Simulation summary

With HSE06 ΔSCF on r²SCAN+rVV10 geometries, we obtain for a surface F atom (bonded to 2 Hf; 1.4 Å below the adsorbate-free surface's top heavy atom) beside intact adsorbed Sn(NMe2)4 on fluorinated monoclinic HfO2(-111), with 18.3 F per nm² (coverage 0.76 per nm²) (remark: its lab check passed, but had no case like this; the surface is metastable, as it has a lower form; a bond of the surface opens) a F 1s core ionization energy (relative to the vacuum level of the surface with no adsorbate, calibrated using one experimental peak) of 693.18 eV. With RPBE ΔSCF on r²SCAN+rVV10 geometries, we obtain for an F atom (bonded to 3 Pd of the surface; one of 2 alike) of reacted F2 (split into 2 × F (on Pd)) on clean Pd(111) (surface coverage 0.95 nm⁻²) (remark: its lab check passed, but had no case like this; other products may be lower) a F 1s binding energy (referenced to the Fermi level, calibrated to one measured line) of 682.04 eV. Calculations on an added F atom (bonded to 1 Ga at 1.84 Å and 1 Al at 2.10 Å with an angle of 149°; 0.7 Å into the amorphous Al2SiO5 from the interface at the Ga face (0001) of GaN) at a Ga dangling bond (backed by three N) with added F (charge 0; 0.2 Å into the GaN from the interface at the Ga face (0001) of GaN) in a stack of Al2SiO5 on GaN(0001) with PBEsol ΔSCF on HSE06 geometries (remark: atoms' shifts narrowly missed their lab check; one small model of the interface) yield a F 1s core-level energy below the GaN valence band maximum, with one-point calibration to experiment of 683.42 eV. With HSE06 ΔSCF, we obtain for an added F atom (bonded to 1 Hf at 2.11 Å and 1 Zn at 2.17 Å with an angle of 129°; 0.5 Å into the amorphous InGaZn4O7 from the interface) at an O vacancy with added 2 F (charge 0; 1.3 Å into the amorphous InGaZn4O7 from the interface) in a stack of amorphous InGaZn4O7 with an amorphous HfO2 overlayer (remark: atoms' shifts narrowly missed their lab check; one small model of the interface) a F 1s core-level binding energy referenced to the a-InGaZn4O7 VBM (calibrated against one experimental line) of 682.50 eV. Calculations on an F atom (in FXe; bonded to Xe) of reacted XeF2 (split into FXe (on O) and F (on In)) on adsorbate-free In2O3(111) in the bixbyite structure (surface coverage 0.56 nm⁻²) with r²SCAN ΔSCF on r²SCAN+rVV10 geometries (remark: its lab check passed, but had no case like this; other products may be lower; less sure, as electrons probably drifted into a level that the hole pulls down; a charge-transfer final state, so the main line may lie higher) yield a F 1s core ionization energy (relative to the vacuum level of the surface with no adsorbate, calibrated using one experimental peak) of 688.72 eV. Calculations on an F atom (bonded to C, and to Zr of the surface) of intact adsorbed CF4 on bare, unpassivated (-111) surface of the monoclinic polymorph of ZrO2 (surface coverage 0.75 nm⁻²) with r²SCAN ΔSCF on r²SCAN+rVV10 geometries (remark: its lab check passed, but had no case like this) yield a F 1s core ionization energy (relative to the vacuum level of the surface with no adsorbate, calibrated using one experimental peak) of 694.79 eV. With HSE06 ΔSCF on r²SCAN+rVV10 geometries, we obtain for an F atom (bonded to W, and to Al of the surface; accepting an H bond from N) of intact adsorbed WF6 on AlN(10-10) with one OH on each surface Al atom and one H on each surface N atom (surface coverage 1.08 nm⁻²) (remark: its lab check passed, but had no case like this; the surface is metastable, as it has a lower form; partly dissociated, with a bond stretched by over 18%; at best metastable, as a reacted form is lower; a bond of the surface opens) a F 1s core ionization energy (relative to the vacuum level of the surface with no adsorbate, calibrated using one experimental peak) of 690.88 eV. With r²SCAN ΔSCF on HSE06 geometries, we obtain for an added F atom (bonded to 1 Si at 1.62 Å; 0.3 Å into the amorphous InGaZnO4 from the interface) at an O vacancy with added H and F (charge +2; 0.9 Å into the amorphous InGaZnO4 from the interface) in a stack of simulation model 2 of a non-crystalline SiO2 layer over non-crystalline InGaZnO4 (remark: atoms' shifts narrowly missed their lab check; one small model of the interface) a F 1s core-level binding energy referenced to the a-InGaZnO4 VBM (calibrated against one experimental line) of 686.33 eV.